Simulation summary

## MgZn7Se8 (F-43m), lithium replacing magnesium (LiMg), chemically ordered alloy
DD-RSH-CAM results
shortest Li–Se separation, defect charge +1: 2.33 Å
magnitude of the Li displacement from its lattice site for defect charge +1: 0.50 Å